DFT results

Crystal, Symmetry, System, Theory, Remark, Result
MgRh3In2(10-10), "P-3m1, no. 164", film thickness 11.6 Å, HSE03, -, calculated band gap 0.00 eV
HfMoGe(001), "Pnma, no. 62", film thickness 8.3 Å, r2SCAN+D3(BJ), -, work function 4.36 eV
Ni3Cu2Al, "P-3m1, no. 164", -, EAM (force field), -, lowest optical phonon at the zone centre (negative if imaginary) 95.78 cm⁻¹
TlNO2, "P3121, no. 152", -, HSE12s, -, calculated smallest direct gap 3.513 eV
BaCa2Br6, "P-31m, no. 162", "neutral Ba_Ca center, 27 atoms per supercell, pure elements as reference", r2SCAN meta-GGA, -, formation energy -0.15 eV
Ti6Al7, R-3m, "neutral Al vacancy (6-fold site), 52-atom cell", r2SCAN meta-GGA, -, density of states within about 0.4 eV of the Fermi level 0.657 states/eV per atom
HfNbCN, "P3m1, no. 156", "neutral V_Nb center (next to 3 C and 3 N), supercell size: 32 atoms", BEEF-vdW, -, density of states within about 0.4 eV of the Fermi level 0.325 states/eV per atom
Sc3SeS2, "Immm, no. 71", "neutral V_Se center, 30 atoms per supercell, pure elements as reference", r2SCAN+SOC, doubtful: it includes the strain energy of another functional's geometry, formation energy 3.72 eV